Q: What does r²SCAN + spin-orbit coupling give for n-type carriers in Ge3As2Te6 in R3m, No. 160 (remark: The undoped crystal's own electrons and holes change the coefficient by 10 μV/K or more up to 10²⁰ per cm³ at 300 K, up to 10²⁰ at 600 K and up to 10²¹ at 900 K, and the second set's often at heavier doping and lower temperature too. Those values, of which some even have their sign reversed, hang on the overlap, and on giving electrons and holes the same relaxation time. r2SCAN can close a real gap. HSE06 gives these bands no gap)?
A: The Seebeck coefficient at 600 K (doping 1e+20 per cm³) is 10 μV/K and the Seebeck coefficient at 600 K (doping 1e+21 per cm³) is -51 μV/K.

Q: What does r²SCAN+U shifted to the HSE06 gap give for gadolinium yttrium chromium oxide (GdYCr2O8) in I-4m2, No. 119?
A: The refractive index at 589 nm (across c) is 2.42 and the refractive index at 589 nm (along c) is 2.47.

Task: estimate the HSE06 result for Sr5NbN4F2 in Amm2.
Answer: calculated band gap 0.98 eV

Task: estimate the r²SCAN + spin-orbit coupling result for CrNi2Pd9 intermetallic in P4/mmm, No. 123.
Answer: orbital moments (spins along c, Cr) 0.018 μB and orbital moments (spins along a, Cr) 0.023 μB

Q: What does r2SCAN give for lanthanum palladium platinum silicide (LaPd2PtSi) in P4mm, No. 99?
A: The field gradient Vzz (La) is 1.97 ×10²¹ V/m², the quadrupole coupling size (La) is 9.82 MHz, the highest NQR line (La) is 2.10 MHz and the field gradient's asymmetry (Pd) is 0.38.

Task: estimate the r²SCAN + spin-orbit coupling result for WCrPt6 intermetallic in P4/mmm, No. 123.
Answer: orbital moments (spins along a, Cr) 0.072 μB

Q: What does r2SCAN give for Mg2Ir2Ga3 intermetallic in C2/m, No. 12?
A: The energy above hull is 43 meV/atom.

Task: estimate the r²SCAN + spin-orbit coupling result for CoRh2Pt5 intermetallic in Fmmm, No. 69.
Answer: orbital moments (spins along b, Co) 0.065 μB, orbital moments (spins along b, Rh) 0.064 μB, orbital moments (spins along c, Co) 0.077 μB and orbital moments (spins along c, Rh) 0.043 μB

Task: estimate the r2SCAN result for 189Os Mössbauer spectroscopy of osmium disilicide in Cmce, No. 64.
Answer: mean isomer shift against a source of ¹⁸⁹Ir -0.12 mm/s

Task: estimate the r2SCAN result for the 197Au Mössbauer spectrum of La6NiAu2N in P21/c.
Answer: quadrupole splitting (Au) 1.80 mm/s, field gradient Vzz (Au) 15.5 ×10²¹ V/m² and field gradient's asymmetry (Au) 0.78

Task: estimate the r2SCAN result for Ti5Sn2N3 in R-3m.
Answer: lowest plasmon 14.27 eV and width of hyperbolic range 0.00 eV

Task: estimate the r²SCAN+rVV10 result for SrF2(111)/Ru(0001) (remark: an idealized interface; this method failed its lab check).
Answer: inverse interface capacitance with relaxed ions -2.6 m²/F and added equivalent oxide thickness with relaxed ions -0.9 Å